Computed values

| Formula | Symmetry | System | Functional | Remark | Result |
|---|---|---|---|---|---|
| ScF3(100) at its sixfold site | - | reaction Sc* + 3 F* + 2 SiI4(g) → Sc vacancy + ScFI2(g) + 2 SiFI3(g) at a top Sc atom (originally bonded to 6 F), 1.62 nm² cell | RPBE//r2SCAN+rVV10 | r2SCAN+rVV10 missed its lab check on which materials etch; includes a rearrangement of the surface; the vacancy's form may be peculiar to r2SCAN+rVV10 | energy change of the overall reaction per etched atom 3.70 eV |
| step in which adsorbed N2H4 and adsorbed F react to give adsorbed NH2NH and adsorbed HF on Ru(0001) | - | - | rev-vdW-DF2 | - | breaking N-H bond distance at the TS 1.68 Å; d(H–F) at the transition state for the incipient bond 0.98 Å; absolute value of the transition-state imaginary frequency, frozen slab 128 1/cm; total net Bader charge of the adsorbed species in the TS geometry -0.35 e; zero-point vibrational energy correction to the forward reaction barrier -0.07 eV |
| amorphous oxide of In and Zn in the atomic ratio 5:1 | - | O atom (bonded to 3 In; 2.99 Å from the defect) at interstitial H (charge -1; as a hydroxyl; nearest metals In at 2.5 Å, In at 2.6 Å, In at 2.6 Å, In at 2.7 Å and In at 3.0 Å) | r²SCAN | such values missed their lab check; a learned potential made the glass; it may ionize in a larger cell; metals trap two of the electrons, and in HSE06 such forms are almost never as stable as charge +1; includes a lasting rearrangement of the glass | ¹⁷O QCC (C_Q) -3.62 MHz; asymmetry parameter of the nuclear quadrupole interaction 0.57 |
| hafnium zirconium oxide HfZrO4 | Pc | O–H complex (O_i–H_i), polar orthorhombic phase, Hf and Zr in alternate (001) planes, charge -3 | r²SCAN | - | average net Bader charge of 2 oxygen atoms at a distance of 3.5 Å from the defect centre -1.34 e; net atomic charge from Bader analysis for one O atom 3.7 Å from the center of the defect -1.33 e; net atomic charge from Bader analysis for one O atom 3.9 Å from the center of the defect -1.35 e; net atomic charge from Bader analysis for one O atom 4.3 Å from the center of the defect -1.30 e |
| gas-phase dissociation InOI⁺ (rearranged) → InO⁺ (as loosely held pieces) + I | - | - | ωB97M-V//ωB97X-D3(BJ) | not checked against measurements | E_diss at 0 K 3.17 eV |
| [MoO2(OH)2(H2O)] = [MoO3(OH)]⁻ + H2O + H⁺ in water | - | - | DLPNO-CCSD(T)/CBS//B3LYP-D4 plus ωB97M-V/SMD solvation with no outer waters and a literature proton hydration energy | the same calculation in ωB97M-V/SMD missed its lab check; the method's mean absolute error on like measurements is 4.4 log units | acid dissociation exponent at 25 °C -1.0 |
| N_O defect in a-In-Ga-Zn-O with a cation ratio of In:Ga:Zn = 2:2:1 | - | charge +1, as N bonded to an O, with O bonded to Ga at 1.95 Å, In at 2.12 Å, and N bonded to Ga at 1.87 Å, Zn at 2.01 Å, Ga at 2.02 Å | r²SCAN | a learned potential made the glass | d_O-N 1.541 Å; harmonic wavenumber of the highest localised defect vibration (host immobilised) 815 1/cm; q_Bader of that O -0.89 e; q_Bader of that N -0.95 e |
| substitutional H on an O site in amorphous gallium zinc oxide (Ga/Zn = 1/5) | - | charge -1, with H bonded to Zn at 1.72 Å, Zn at 1.80 Å, and 2.75 Å from the nearest O | r²SCAN | a learned potential made the glass; this method's wavenumbers just missed their lab check | largest harmonic wavenumber of the hydrogen vibrations 1415 1/cm; Bader charge of H -0.46 e |
| scandium and fluorine co-doped monoclinic ZrO2 (P21/c) with cation-site and anion-site dopant fractions of 3.12% and 1.56% respectively | - | stress-free, one quasi-random Zr31ScO63F cell | HSE06 on r2SCAN+rVV10 geometries | not checked against measurements | energy relative to the polar orthorhombic Pca2_1 phase -61.9 meV per formula unit |
| Ir(111)-(2×2) with 0.25 ML of O in fcc sites | - | C atom (bonded to H, 2 C and Ru; one of 7 alike) of intact adsorbed Ru(EtCp)2, coverage 0.98 per nm² | RPBE ΔSCF on r2SCAN+rVV10 geometries | its lab check passed, but had no case like this; partly dissociated, with a bond stretched by over 18%; the hole is probably overscreened in this small cell | C 1s core-electron binding energy (CEBE) from EF on a scale anchored to one measured line 285.06 eV |
| oxygen–silver neutral-atom pair in isolation | - | lowest electronic state found | scalar-relativistic r2SCAN | - | energy difference ΔE between the second-lowest and lowest electronic configurations found at a separation of 0.25 Å 0.07 eV; energy difference ΔE between the second-lowest and lowest electronic configurations found at a separation of 0.3 Å 0.85 eV; energy difference ΔE between the second-lowest and lowest electronic configurations found at a separation of 0.35 Å 0.98 eV; energy difference ΔE between the second-lowest and lowest electronic configurations found at a separation of 0.4 Å 0.57 eV; energy difference ΔE between the second-lowest and lowest electronic configurations found at a separation of 0.45 Å 0.64 eV; energy difference ΔE between the second-lowest and lowest electronic configurations found at a separation of 0.9 Å 0.86 eV |
| a-InGaZnO (In:Ga:Zn = 4:2:3) | - | O atom (neighbours Zn at 2.02 Å (which has 4 O), Zn at 2.07 Å (4 O), In at 2.16 Å (4 O), In at 2.19 Å (5 O); 2.82 Å from the defect) at an O vacancy (charge +1; the missing O was bonded to 2 In and 2 Zn; nearest metals In at 2.0 Å, Zn at 2.2 Å, Zn at 2.6 Å, In at 3.2 Å and In at 3.5 Å) | r²SCAN | not checked against measurements; a learned potential made the glass; it may ionize in a larger cell; this form is never the stable one in HSE06 | A_iso(¹⁷O) -101 MHz; smallest-magnitude ¹⁷O A-tensor principal component -90.0 MHz; intermediate-magnitude ¹⁷O A-tensor principal component -90.0 MHz; ¹⁷O hyperfine principal value (largest in magnitude) -122 MHz |
| Mo | Im-3m | indium as a solute on the (110) face, unreconstructed, with the step along [1-11], on the vicinal (5 4 -1) surface with terraces 11.5 Å wide, one In per 8.1 Å of step, relative to In in place of a top-layer Mo atom in the terrace's middle | RPBE on rescaled PBEsol geometries | not checked against measurements | relative energy of the solute on a step-edge Mo lattice site -0.12 eV; relative energy of the solute on a first-layer Mo lattice site at the base of the step 1.23 eV; energy of the adatom site at the step, with the extra Mo atom at its bulk chemical potential -0.08 eV; site energy as a terrace adatom (extra Mo atom referenced to the bulk) 0.53 eV |
| bond cleavage in Mo(NH2)(OH)* yielding Mo(NH)(OH)* and H* on the Mo/N-terminated (001) facet of β-phase Mo2N | - | - | rev-vdW-DF2 | the program warned about an electronic state | breaking N-H bond distance at the TS 1.43 Å; absolute value of the transition-state imaginary frequency, frozen slab 1332 1/cm; total net Bader charge of the adsorbed species in the TS geometry -0.64 e; zero-point vibrational energy correction to the forward reaction barrier -0.21 eV |
| gas-phase addition pathway from MoO2I2 + NH3 to Mo(NH2O)(OH)I2 | - | - | transition-state theory with Eckart tunneling on PW6B95-D3(BJ)//ωB97X-D3(BJ) | not checked against measurements; part of the path wasn't followed, so the barrier may be higher; needs a change of spin, so may be far slower; may be far slower at low pressure | log10 of the high-pressure-limit rate constant (cm³ molecule⁻¹ s⁻¹) for the triplet pathway at 100 °C -53.5; log10 of the high-pressure-limit rate constant (cm³ molecule⁻¹ s⁻¹) for the triplet pathway at 200 °C -45.0; log10 of the high-pressure-limit rate constant (cm³ molecule⁻¹ s⁻¹) for the triplet pathway at 300 °C -39.5; log10 of the high-pressure-limit rate constant (cm³ molecule⁻¹ s⁻¹) for the triplet pathway at 400 °C -35.6 |
| tetragonal (P42/nmc) ZrO2 with Ga on 6.25% of the cation sites and compensating vacancies on 1.56% of the O sites | - | clamped to the polar phase's (111) plane at -1% biaxial strain, in its own lowest orientation, one quasi-random Zr30Ga2O63 cell | r2SCAN+rVV10 | this method missed its lab check; functionals disagree widely | one third of the trace of the static dielectric tensor at fixed strain 43.5; strain-clamped static relative permittivity normal to the film, c axis at about 55° to the normal 52.8; lowest principal static dielectric constant at constant strain 19.0; intermediate principal static dielectric constant at constant strain 43.1; maximum principal value of the clamped static dielectric tensor (constant strain) 68.4 |
| the gas-phase dissociative electron attachment e⁻ + In(PH3) → In⁻ + PH3 | - | - | r2SCAN-D4//ωB97X-D3(BJ) | not checked against measurements; an atom's spin-orbit lowering may be too small | thermodynamic threshold (T = 0 K) -0.25 eV |
| bare Pt(111) surface | - | reaction [C5H7O2]* + Ru(tmm)(CO)3 → [C5H7O2]Ru(tmm)(CO)2* + CO (Ru(tmm)(CO)3 = tricarbonyl(trimethylenemethane)ruthenium) at a full inhibitor layer of acetylacetone (enol) (bound by Hacac → C5H7O2* + ½ H2; 2.4 per nm²), 1.67 nm² cell, gas at 10 Pa | transition-state theory on r2SCAN+rVV10 | not checked against measurements; an unconfirmed saddle; with estimated vibrations | Arrhenius Ea of the reaction from the adsorbed state at 250 °C 1.78 eV; lg(A/s⁻¹) for the forward reaction of the adsorbed reactant, T = 250 °C 11.8; common logarithm of the forward reaction rate coefficient (per second, from the adsorbed state) at 250 °C -5.4; log10 of the reverse rate constant in s⁻¹ at 250 °C 9.0; log10 of the reaction probability per surface collision at 250 °C -17.5 |
| substrate-free brookite-type TiO2 film ((100) orientation, 6 cation layers) | - | indexed on a 9.2 × 5.4 × 5.1 Å cell, with 3 HF taken up on each face per 28 Å² cell | one-shot HSE06 on r2SCAN+rVV10 orbitals and geometries | not checked against measurements; these methods wrongly put other TiO2 phases below rutile | energy above the bulk rutile polymorph (P42/mnm) plus free HF at 0 K -339.1 meV per cation; bulk transformation energy from rutile (P42/mnm) to the polymorph from which the slab was cut -42.7 meV per cation |
| Ti(N(CH3)2)2 adsorbed on Si-terminated C54-TiSi2(111) | - | - | rev-vdW-DF2 | this method missed its lab check | E_f (vs. Ti(s), CH4(g), NH3(g), H2(g)) 1.28 eV |
| gaseous Rh(C2H4)2⁻ | - | singlet, anion of: bis(ethylene)rhodium | ωB97X-D3(BJ) | - | ZPVE 2.837 eV |
| sixth transition state in the aqueous cleavage of the Si-N bond of Si(OSiH3)2(NH2)-NHSiH3 (a cluster model of silicon oxynitride) by F⁻ | - | 3 further explicit waters, etchant at 1 mol/L, associative path; at this point: Si-N breaks | B3LYP-D4/C-PCM | - | distance between the central Si and the leaving N 2.529 Å; magnitude of the imaginary wavenumber 102 1/cm |
| diamond cubic Si | - | substitutional Cl, charge +2, spin 1/2, about C2v symmetry, nucleus: Si with 3 Si at 2.33 to 2.35 Å and 1 Cl at 2.47 Å, 4.42 Å from the atom with the most spin, mean of 2 alike | DD-PBE0 on HSE06 geometries | the isotropic part lacks core polarization | Si-29 contact hyperfine constant -12.6 MHz; silicon-29 dipolar hyperfine coupling constant (A∥ − A_iso)/2 -9.22 MHz |
| free-standing ZrO2 slab (parent phase: polar orthorhombic Pca21, orientation: (101), cation layers: 8) | - | polar axis c, with 1 × (O replaced by N on the positive face and H⁺ added on the negative face) per 37 Å² cell | r2SCAN+rVV10 | not checked against measurements; sensitive to the arrangement of H | electron potential energy in vacuum outside the positive polar surface minus that outside the negative one 0.44 eV; ionization energy shift with respect to the bare film (referenced to the bulk band edge, average of both faces) -0.54 eV |